H-covered Si(001)-2×1, strained by +3.0% in its plane, reaction GeH4(g) + H* → GeH3* + H2(g) (exchange with a surface group; the two bonds swap partners) at a surface Si atom, 2.51 nm² cell
functional: transition-state theory on HSE06-D3(BJ)//r2SCAN+rVV10 with a ωB97M-V cluster correction
remark: not checked against measurements; a lower path may exist
log10 of the reaction rate per free site in s⁻¹ from the gas at 1 Torr and 400 °C: -16.0
log10 of the reaction rate per free site in s⁻¹ from the gas at 1 Torr and 600 °C: -11.3
log10 of the reaction rate per free site in s⁻¹ from the gas at 1 Torr and 800 °C: -8.4
log10 of the reaction rate per free site in s⁻¹ from the gas at 1 Torr and 1000 °C: -6.3
log10 of the rate constant in s⁻¹ from the adsorbed state at 400 °C: -8.8
log10 of the rate constant in s⁻¹ from the adsorbed state at 600 °C: -3.9

amorphous SiO2 with 4.1 OH per nm², etch step (*O)2SiF2 + HBr(g) → (*O)SiBrF2 + *OH (HBr breaking the Si-O back bond; once the site has reacted with 1 HF), at the Si that starts bonded to F at 1.57, F at 1.58, O at 1.60 and O at 1.61 Å, whose 1.61 Å bond breaks, 1.45 nm² cell
functional: transition-state theory on HSE06-D3(BJ)//r2SCAN+rVV10
remark: r2SCAN+rVV10 missed its lab check on barriers; one patch of a glass that a learned potential made; one site of one small amorphous model; the surface is metastable, as it has a lower form
log10 of the reaction rate per free site in s⁻¹ from the gas phase at 1 Torr and 25 °C: -14.1
log10 of the reaction rate per free site in s⁻¹ from the gas phase at 1 Torr and 250 °C: -7.2
log10 of the reaction rate per free site in s⁻¹ from the gas phase at 1 Torr and 600 °C: -3.4
log10 of the rate constant in s⁻¹ for reaction from the adsorbed state at 25 °C: -11.5
log10 of the rate constant in s⁻¹ for reaction from the adsorbed state at 250 °C: -1.5
log10 of the rate constant in s⁻¹ for reaction from the adsorbed state at 600 °C: 3.8